DFT results

compound & method & remark & result \\
\hline
rhombohedral Y2C(10-14) deposited on TaN(10-11) [P-62m] & r2SCAN+rVV10 & - & work of separation per unit area 2.33 J/m2; shortest distance across the interface 2.15 Å; ΔΦ (Y2C relative to TaN) -1.21 eV \\
rhombohedral Ti8C5(01-12) deposited on tetragonal Sr3Ti2O7(001) & r2SCAN+rVV10 & this method failed a lab check: work of separation & work of separation per unit area 1.26 J/m2 \\
P4/nmm BiOCl(001) on R-3m RbHoS2(10-11) & r2SCAN+rVV10 & - & work of separation per unit area 0.18 J/m2; shortest distance across the interface 3.09 Å; interface dipole Δ 0.63 eV \\
tetragonal La2O2Te(101) deposited on hexagonal Mg3BN3(10-10) & r2SCAN+rVV10 & - & work of separation per unit area 0.99 J/m2; shortest distance across the interface 1.96 Å; interface dipole Δ -0.72 eV \\
I4/m CsAgO(110) on Fm-3m KH(110) & r2SCAN+rVV10 & - & work of separation per unit area 0.50 J/m2; shortest distance across the interface 2.69 Å; interface dipole Δ -0.27 eV \\
La(001) on top of Ta2C(01−11) & r2SCAN+rVV10 & - & interface separation energy 2.55 J/m2; W_adh (upper limit 2 × metal surface energy) 1.68 J/m2; contact angle (CA) 0 deg; interfacial spacing d 2.57 Å \\
trigonal Si3N4(10-10) deposited on trigonal HfS2(0001) & r2SCAN+rVV10 & - & work of separation per unit area 0.55 J/m2; shortest distance across the interface 2.30 Å; interface dipole Δ 0.52 eV \\
P21/c Ag2SiS3(001) on Fm-3m CaO(100) & r2SCAN+rVV10 & - & work of separation per unit area 0.59 J/m2; shortest distance across the interface 2.26 Å; interface dipole Δ 1.10 eV \\